Calculated properties

- W₂VCo₂Si₄ in P3m1: SCAN electronic DOS in a window of about ±0.2 eV centered on the Fermi energy 0.263 states/eV per atom
- silicon disulfide in P6₃22: BLYP effective mass of electrons 0.36 m0
- SnS₃ in P4/nmm: LDA V/N 19.7 A^3/atom
- ordered Ge₀.₁₂₅Si₀.₈₇₅ in Cm, biaxial ε∥ = +1.6%, (010) plane: r2SCAN d_max from Ge to its first coordination shell 2.430 Å, out-of-plane strain ε⊥ for the (010) orientation -0.679 %